First-principles data

When a 2D slab of SSeZr is calculated with PBE+D3(BJ), the E$_{f}$ is -1.40 eV per atom.
When AlLaLu$_{2}$O$_{6}$ (space group R3) is calculated with PBEsol, the V/N is 13.0 Å³ per atom.
When LiBiTiSnO6 (space group R3) (1 + 1 superlattice) is calculated with MACE-MPA-0 (machine-learned potential), the bulk modulus K is 110 GPa.
When a 2D slab of Te$_{2}$W is calculated with PBEsol, the E$_{vac}$ − E$_{CBM}$ is 3.58 eV.
When a sheet of WSeTe is calculated with SCAN, the computed electronic band gap is 1.48 eV.
When HfGeZr2O8 (space group P1) (1 + 1 superlattice) is calculated with PBEsol (remark: doubtful: it includes the strain energy of another functional's geometry), the E$_{f}$ is -3.10 eV per atom.
We ran PBEsol on HgMgSe$_{2}$ (space group P6$_{3}$mc) (remark: doubtful: the gap is so narrow that the bands may be inverted) and found that its hole effective mass (harmonic mean over directions) is 0.095 mₑ.
We ran PBE+D3(BJ) on a 2D slab of In$_{2}$SSe (two layers, turned 180°, Se over S) (remark: doubtful) and found that its E$_{vac}$ − E$_{CBM}$ is 4.84 eV.